Simulation summary

| formula | space group | case | functional | remark | result |
|---|---|---|---|---|---|
| MgF2 | No. 136 | rutile-type structure, shear on (010) along [001], other stresses relaxed | r²SCAN | - | distance between the Mg-F neighbours that the load stretches most (at 0% shear strain) 1.975 Å; distance between the Mg-F neighbours that the load stretches most (at 1.4% shear strain) 1.975 Å; distance between the Mg-F neighbours that the load stretches most (at 3.5% shear strain) 1.976 Å; distance between the Mg-F neighbours that the load stretches most (at 7% shear strain) 1.980 Å; distance between the Mg-F neighbours that the load stretches most (at 10.5% shear strain) 1.986 Å; distance between the Mg-F neighbours that the load stretches most (at 14% shear strain) 1.994 Å |
| pristine (-111) facet of m-HfO2 | - | surface Hf atom (bonded to 6 O and H; 0.9 Å below the adsorbate-free surface's top heavy atom; one of 2 alike) beside intact adsorbed trisilylamine, coverage = 0.76/nm2 | PBEsol ΔSCF on r2SCAN+rVV10 geometries | its lab check passed, but had no case like this; at best metastable, as a reacted form is lower; less sure for a transition metal in a compound | core-level Hf 4f7/2 binding-energy shift (relative to the substrate's own line) 0.04 eV |
| CH3 on Ir(111) at an initial Cp coverage of 1.9 nm⁻² | - | in-plane cell area 1.61 nm² | RPBE//rev-vdW-DF2 | the same calculation in rev-vdW-DF2 missed its lab check on clean surfaces; the layer has a lower arrangement that the search missed; the clean surface's cell may differ in width | change in adsorption energy from the clean surface (positive if weaker) 0.22 eV |
| β-Si3N4(0001) with 6.0 × 10¹⁴ NH2/cm² and 6.0 × 10¹⁴ NH/cm² | - | etch step (*N)2(*NH)Sn(NH2) + HF(g) + H2O(g) → (*N)2(*NH)SnF + H2O(g) + NH3(g) (HF replacing NH2, with H2O as the proton's relay; Sn in place of the reacting Si atom), simulation cell of 1.50 nm² | transition-state theory on RPBE//r2SCAN+rVV10 | r2SCAN+rVV10 missed its lab check on barriers; a proton is already shared or passed in the adsorbed state | log10 of the rate constant of crossing the barrier in s⁻¹ (from the adsorbed state, 25 °C) 7.7; log10 of the rate constant of crossing the barrier in s⁻¹ (from the adsorbed state, 250 °C) 9.7; log10 of the rate constant of crossing the barrier in s⁻¹ (from the adsorbed state, 600 °C) 10.8 |
| bare Co(0001) | - | reaction TiCl2* → TiCl* + Cl* (further dissociation; following TiCl4 → TiCl3* + Cl* and then TiCl3* → TiCl2* + Cl*; the grafted Ti is bonded to four Co of the surface), 0.84 nm² cell | transition-state theory on r2SCAN+rVV10 | not checked against measurements | log10 of the rate constant of crossing the barrier in s⁻¹ (100 °C) 3.7; log10 of the rate constant of crossing the barrier in s⁻¹ (200 °C) 5.6; log10 of the rate constant of crossing the barrier in s⁻¹ (300 °C) 6.9; log10 of the rate constant of crossing the barrier in s⁻¹ (400 °C) 7.7 |
| adsorbed RhCl(CO)2 on Rh(111) with preadsorbed Al at 11.9 atoms/nm² | - | in-plane cell area 1.01 nm² | rev-vdW-DF2 | a bond is so stretched that an adsorbate may be little more than its pieces; an adsorbed state may be short-lived; it may split as it lands; the search may have missed a lower arrangement of the layer | net Bader charge on the adsorbate -2.22 e; work function change on adsorption 0.39 eV; highest harmonic wavenumber of the adsorbate 2007 cm-1 |
| isolated slab with 6 metal-atom layers built from bulk P42/nmc ZrO2 in the (001) orientation | - | 3.6 × 3.6 × 5.2 Å cell setting, surface peroxide formed by adding 1 O per face per 26 Å² cell | HSE06 on r2SCAN+rVV10 geometries | not checked against measurements; the bare film is only metastable | energy change from the bare film (per O added as a peroxide, taking up O2, negative if favorable) 0.206 eV; change in ionisation energy from the bare film (from the bulk band edge, mean of both faces) 0.09 eV |
| non-crystalline In–Ga–Zn oxide with [In]:[Ga]:[Zn] = 5:1:3 | - | Zn atom (with a share of the trapped electrons; neighbours O at 2.00, 2.02 and 2.03 Å; nearest metal Ga at 2.46 Å; 1.57 Å from the defect) at an O vacancy (charge 0; the missing O was bonded to 1 In, 1 Ga and 1 Zn; nearest metals Ga at 1.4 Å, Zn at 1.6 Å, In at 2.1 Å, Zn at 3.3 Å and Zn at 3.4 Å) | LAK on r2SCAN geometries | such values missed their lab check; a learned potential made the glass | quadrupole coupling C_Q of ⁶⁷Zn 12.5 MHz; field-gradient asymmetry η 0.65 |
| substitutional Hf on an Ga site near the amorphous HfO2/amorphous InGa3Zn2O8 interface | - | 1.4 Å into the amorphous InGa3Zn2O8 from interface 1, at a site bonded to 5 O, Fermi level at the VBM of amorphous InGa3Zn2O8, against hcp Hf and α-Ga | HISS | one site in one model; includes a wider rearrangement of the stack; not converged with the cell's size; a hybrid's energy for a metal is a doubtful reference; not checked against measurements | formation energy (charge +1) -9.35 eV |
| perovskite LaLuO3 | - | (111) film at -2% biaxial strain, space group P21/c | DD-PBE0 on r2SCAN+rVV10 geometries | not checked against measurements; 4f levels left out | computed band gap 6.90 eV |
| Hf in place of one Si atom 3.3 Å below the Ni/Si-terminated NiSi(010) surface | - | axes b < a < c | rev-vdW-DF2 | this method missed its lab check on pure metals | substitution energy (Hf taken from solid Hf, Si returned to solid Si) 0.41 eV; segregation energy (from the like site 5.0 Å deep, negative if this site is favored) -0.38 eV |
| Mo(110), with half a layer of O in threefold hollows (2×1) | - | surface O atom (bonded to 3 Mo, and to W of the adsorbate; 0.2 Å above the adsorbate-free surface's top heavy atom) beside intact adsorbed WCl5, coverage 0.89 per nm² | r2SCAN ΔSCF on r2SCAN+rVV10 geometries | its lab check passed, but had no case like this; partly dissociated, with a bond stretched by over 18%; at best metastable, as a reacted form is lower; may include a change of magnetic state | core-level O 1s binding energy (from the Fermi level, calibrated to one measured line) 530.98 eV |
| hydroxylated MgO(111), with 13.1 bridging OH per nm², after replacing 13.1 OH per nm² by F | - | 0.92 nm² cell | HSE06//r2SCAN+rVV10 | - | highest occupied level of the slab's upper half (relative to vacuum) -8.94 eV |
| amorphous InGaO_x (In/Ga = 1/1) | - | O atom (neighbours Ga at 1.77 Å (which has 4 O), Ga at 1.79 Å (4 O)), quenched, defect-free, sample ID 8, 1 eV broadening applied, energy calibrant: measured ZnO peak | r2SCAN with a full core hole | such values missed their lab check; a learned potential made the glass | onset of the O K-edge absorption (where the cross-section reaches 0.25 Mb) 531.78 eV; centroid of the O K-edge absorption (over 528 to 548 eV) 538.53 eV; peak energy of the O K-edge absorption (1st of 2 peaks) 536.1 eV; peak energy of the O K-edge absorption (2nd of 2 peaks) 539.6 eV |
| hydrogen interstitial defect in a-In-Mg-O, In/Mg = 5/1 | - | structure 4, 145 atoms per cell | HSE06 (relaxed in HSE06) | a learned potential made the glass; the activation energy is too high, to judge by measurements on In-Ga-Zn oxides | long-range migration barrier from the deepest site (charge +1) 1.08 eV |
| Mo2C | No. 60 | lithium interstitial migration, b > c > a | RPBE on r2SCAN geometries | not checked against measurements | migration barrier (in all three dimensions) 1.46 eV; solution energy at the highest saddle (against bulk Li) 4.44 eV |